Within DFT (r2SCAN), AgTeSe$_{2}$ [I4mm, #107] is found to have a wavelength (dip in reflectance) of 490 nm and a reflectance (dip in reflectance) of 69 %. Within r²SCAN+U, Sr2Cu2TeO6Br2 [P21/c] is found to have a nearest neighbours (Te–O) of 1.92 Å, a nearest neighbours (Cu–O) of 1.94 Å, a nearest neighbours (Sr–O) of 2.48 Å and a nearest neighbours (Cu–Br) of 2.99 Å. In$_{5}$PdSr [P4/mmm, #123] was studied in DFT (r2SCAN), where its plasma frequency equals 5.55 eV, its rms Fermi velocity equals 9.20 ×10⁵ m/s, its resistivity times mean free path equals 15.6 ×10⁻¹⁶ Ω m², its lowest plasma frequency equals 4.94 eV, its highest plasma frequency equals 5.83 eV and its resistivity times mean free path along best axis equals 14.5 ×10⁻¹⁶ Ω m². Within DFT (r2SCAN), CuPt$_{6}$Y$_{2}$B [R-3m, #166] is found to have a unscreened plasma energy of free electrons of 3.67 eV, a least unscreened plasma energy over polarisations of 3.23 eV, a sunlight absorbed by an opaque piece of 43 %, a daylight through a 10 nm film of 20 %, a width of hyperbolic range of 0.00 eV and a mean interband ε2 from 800 to 2500 nm of 33. The 121Sb Mössbauer effect in ordered YSb$_{0.5}$P$_{0.5}$ [R-3m, #166] was studied in r²SCAN+rVV10, where its isomer shift against InSb (Sb) equals 1.37 mm/s, its quadrupole coupling (Sb) equals 0.32 mm/s, its field gradient Vzz (Sb) equals -0.74 ×10²¹ V/m² and its field gradient's asymmetry (Sb) equals 0.00. InPO4 [C2221] was studied in DFT (r2SCAN), where its distance to the next valence band equals 0.00 eV. Within hybrid DFT (HSE06), MnZnSeS [R3m, #160] is found to have a calculated least direct gap of 2.96 eV. AgPd$_{3}$Sr$_{2}$Sb$_{4}$ [P-4m2, #115] was studied in DFT (r2SCAN), where its resistivity times mean free path along worst axis equals 29.9 ×10⁻¹⁶ Ω m². AgK$_{2}$P [Cmcm, #63] was studied in r²SCAN+rVV10, where its field gradient Vzz (P) equals -2.58 ×10²¹ V/m² and its field gradient's asymmetry (P) equals 0.51. Within r²SCAN+rVV10 shifted to the HSE06 gap, NaCuCl3 [P-1] is found to have a refractive index at 589 nm (at 39° from a) of 1.65, a refractive index at 589 nm (at 28° from b) of 1.90 and a refractive index at 589 nm (at 24° from c) of 2.05. Within DFT (r2SCAN), Ag [R-3m] is found to have a nearest neighbours (Ag–Ag) of 2.90 Å. Within DFT (r2SCAN), Y2MgPt3Si4 [P-4m2] is found to have a reflectance (450 nm) of 43 %, a reflectance (550 nm) of 42 %, a reflectance (633 nm) of 45 % and a reflectance (650 nm) of 44 %. ZrHfSc$_{2}$O [P4/mmm, #123] was studied in DFT (r2SCAN), where its interband ε2 (0.5 eV) equals 89, its interband ε2 (0.75 eV) equals 43, its interband ε2 (1 eV) equals 30, its interband ε2 (1.25 eV) equals 24, its interband ε2 (1.5 eV) equals 27 and its interband ε2 (2 eV) equals 18. Zn$_{2}$Rb$_{5}$FrO$_{5}$ [Cm, #8] was studied in r²SCAN shifted to the HSE06 gap, where its onset of direct absorption at 1 per μm equals 2.98 eV, its calculated onset above band gap equals 0.13 eV, its onset of direct absorption at 10 per μm equals 4.19 eV, its direct absorption at 589 nm equals 0.00 per μm and its efficiency of an ideal solar cell 0.5 μm thick by direct absorption equals 4.6 %. Within DFT (r2SCAN), PtSrF$_{6}$ [R-3, #148] is found to have an energy of formation of -2.60 eV/atom. MnMg$_{2}$B$_{6}$ [Pbam, #55] was studied in DFT (r2SCAN), where its resistivity times mean free path along worst axis equals 640 ×10⁻¹⁶ Ω m². Within r²SCAN+rVV10, CdAmCsPo$_{3}$ [Cmcm, #63] is found to have a states at the Fermi level per eV per atom of its element (Am 6d) of 0.073, a states at the Fermi level per eV per atom of its element (Am 5f) of 1.49, a states at the Fermi level per eV per atom of its element (Cd 4d) of 0.007 and a states at the Fermi level per eV per atom of its element (Po 6p) of 0.32. InZn$_{6}$La$_{2}$ [P-3m1, #164] was studied in DFT (r2SCAN), where its interband ε2 (3 eV) equals 12 and its interband ε2 (5 eV) equals 6.0. KCmNb$_{6}$Cl$_{18}$ [R3, #146] was studied in r²SCAN+rVV10, where its mean Bader basin volume (K) equals 22.3 Å³, its mean Bader basin volume (Cm) equals 19.2 Å³, its mean Bader basin volume (Nb) equals 13.7 Å³ and its mean Bader basin volume (Cl) equals 27.3 Å³. Within r²SCAN+U+rVV10, Sn$_{2}$TiKCl$_{8}$ [P2/m, #10] is found to have an electron density of states mass of 2.0 m_e, an effective density of conduction states at 300 K of 7e+19 per cm³, a distance to the next conduction band of its spin of 0.09 eV, a hole mass of 11 m_e, a hole density of states mass of 11 m_e and an effective density of valence states at 300 K of 8.7e+20 per cm³. Zn$_{3}$Pd$_{7}$ [C2/m, #12] was studied in DFT (r2SCAN), where its mean interband ε2 from 800 to 2500 nm equals 43. Within DFT (r2SCAN), Mg$_{2}$AgTl$_{3}$F$_{9}$ [C2/m, #12] is found to have an electron density of states mass of 9.0 m_e, an effective density of conduction states at 300 K of 6.7e+20 per cm³, a distance to the next conduction band of its spin of 3.92 eV, a hole mass of 2.0 m_e, a hole density of states mass of 3.7 m_e and an effective density of valence states at 300 K of 1.8e+20 per cm³. Within DFT (r2SCAN), V6FeNi [Pm-3] is found to have a nearest neighbours (V–V) of 2.30 Å, a nearest neighbours (V–Fe) of 2.59 Å and a nearest neighbours (V–Ni) of 2.59 Å. Within DFT (r2SCAN), CaAl2TeO6 [C2/c] is found to have a density of 4.00 g/cm³.